Simulation summary

formula  symmetry  theory  strongest infrared line [cm-1]  strongest infrared line's intensity [km/mol]  total infrared intensity [km/mol]  highest polar longitudinal frequency [cm-1]
Mn₂CrO₅  P2/c, No. 13  r2SCAN+U and HSE06  492  1183  6908  718
GaCrO3  C2/c  r2SCAN+U and HSE06  571  640  3418  803
CrF2  P21/c  r2SCAN+U and HSE06  485  274  734  621
KBaMnO₄  Pnma, No. 62  r2SCAN+U and HSE06  779  1148  3993  874